Computed values

AlTiZnGa in Pmmm, orthorhombic was studied in HSEsol, where its lowest optical phonon frequency at Γ (imaginary shown as negative) equals 162.8 cm-1.
In2Ga2AlAs5 in Imm2, orthorhombic was studied in DFT (LDA) (remark: doubtful: it includes the strain energy of another functional's geometry), where its E_f equals -0.30 eV/atom.